First-principles data

compound  space group  case  theory  remark  result
CrRu4Ga2Al  I4mm, No. 107  -  r2SCAN  -  bulk modulus 216 GPa
YNiTiS5  Pbam, No. 55  -  r²SCAN+rVV10  -  largest atomic moment 0.59 μB; magnetisation 0.00 T; size of the spin polarisation at Fermi level 0.00 %; lead of parallel spins over the best other order -56 meV per magnetic atom
Ba2As  I-42d, No. 122  -  r2SCAN  -  density 4.61 g/cm³; cohesive energy 3.43 eV/atom; states at Fermi level 0.163 per eV per atom
Y2Rh3AuCd2  P-4m2  (001) surface  r²SCAN+rVV10  -  surface energy 1.6 J/m²
SnNbO3  Fd-3m  -  r²SCAN+rVV10  -  theoretical band gap 0.0 eV
Ga2RuO6  P21/c, No. 14  -  r2SCAN  -  formation energy -1.5 eV per atom
Mn17Co10SnSi8  I4/mmm, No. 139  -  r2SCAN  -  volume 12 Å³ per atom
NaMnCrO4  Imma, No. 74  -  HSE06 fit to orders, Monte Carlo  -  Curie temperature by the fit to orders in HSE06 36 K
rhombohedral perovskite CsGeBr3  -  -  G0W0 with the Wannier-Mott model (from r²SCAN)  -  energy of the lowest direct exciton by G0W0 and the Bethe-Salpeter equation 2.16 eV
(111) Mn4Ge surface  C2/m, No. 12  -  r2SCAN  -  work function 4.2 eV
NdZn11  Pm-3m  -  r2SCAN  4f moments left out  net magnetic moment 0.0 μB per atom
Sc10Ti13N27  C2/m, No. 12  -  PBEsol  -  density 4.46 g/cm³; energy above competing phases 116 meV/atom; states at Fermi level 0.14 per eV per atom
BaLu2S4  Pnma  (100) surface  r2SCAN  -  surface energy 0.7 J/m²
ordered CdAl2Sn0.5Ge0.5As4  P-42m, No. 111  -  r²SCAN+rVV10  -  bulk modulus 69 GPa
Li4AsH  Cmc21, No. 36  -  r²SCAN+rVV10  -  volume 13 Å³ per atom
NaBa3Sr6Gd3PtTe12  P1  -  r2SCAN  -  formation energy -1.8 eV per atom
zinc-blende Ge0.5Si0.5  -  -  HSE06  -  theoretical least direct gap 2.55 eV
MnCN2  R-3m, No. 166  -  the relaxation of a second structure type (r²SCAN)  -  theoretical functional's gap in the chalcopyrite form 1.42 eV
wurtzite CuI  -  -  r2SCAN  -  net magnetic moment 0.0 μB per atom
LiFeGa2Mo2O8  Cm, No. 8  -  r²SCAN+U  -  net magnetic moment 0.0 μB per atom
Ca2C  Fm-3m, No. 225  -  r2SCAN  -  density 2.50 g/cm³; cohesive energy 3.70 eV/atom
LaMnThOsO7  Imm2, No. 44  -  r²SCAN+U  -  volume 14 Å³ per atom
Au2SbSe3  Cm, No. 8  -  r²SCAN+rVV10  -  formation energy -0.1 eV per atom
SmCoSi2  Cmcm, No. 63  -  r2SCAN  -  volume 17 Å³ per atom
Bi2CuGaO6  R3  -  HSE06  -  formation energy -1.0 eV per atom
(103) BaFe2Ge2 surface  I4/mmm, No. 139  -  r2SCAN  -  surface energy 0.8 J/m²
Pb2AsI  R-3m, No. 166  -  HSE06 with spin-orbit coupling  -  theoretical band gap 0.0 eV
SrFeSi2O6  Ama2, No. 40  -  r²SCAN+U  -  largest atomic moment 3.42 μB; magnetisation 0.00 T; lead of parallel spins over the best other order -3 meV per magnetic atom
Ho8Os6Ir18B5  Pm-3m, No. 221  -  r2SCAN  -  shear modulus 130.8 GPa; Young's modulus 333 GPa
Ag2TaXeF11  C2/c  -  a study of an altermagnet's splitting in HSE06 (with r²SCAN+rVV10's k-mesh correction)  from a coarse k-mesh  mean altermagnetic splitting in HSE06 0.059 eV
BaLaV2O6  P4/mmm, No. 123  -  r2SCAN  -  density 6.56 g/cm³; energy above competing phases 6 meV/atom; cohesive energy 6.39 eV/atom; states at Fermi level 0.31 per eV per atom
ZrSi2N4  Pbam, No. 55  -  r2SCAN  -  net magnetic moment 0.0 μB per atom